* BiCuO₃, (100) slab, around 10 Å in thickness, indices relative to the ordered structure's axes, outermost Bi exchanged for P: HSE (remark: doubtful) ionization energy 7.0 eV
* monoclinic ordered HfS₁.₅Te₀.₅ (C2/m), free-standing 2D crystal, 1 layer thick: r²SCAN-L (remark: doubtful) ionization energy 5.2 eV
* Ga4BP5 (R3m), (11-20) surface, 3.7 Å film: DFT-LDA ionization energy 5.6 eV
* monoclinic ordered PtS₀.₅Se₁.₅ (Pm), free-standing 2D crystal, 2 layers thick: r²SCAN+rVV10 (remark: doubtful) ionization energy 5.7 eV
* Nb2Mo3Se10 (Cm), sheet, 1 layer: r²SCAN+D3(BJ) ionization energy 5.7 eV
* rhombohedral ScKS₂(112̄0) (R3̄m), film 3.8 angstroms in thickness: HSE ionization energy 6.0 eV
* monoclinic ordered MoSe₁.₅Te₀.₅ (P2/m), free-standing 2D crystal, 3 layers thick: DFT-LDA (remark: doubtful) ionization energy 5.3 eV
* tetragonal In₂CuAgSe₄(1 0 0) (I4̄2m), film 14.8 angstroms in thickness: HLE16 ionization energy 6.8 eV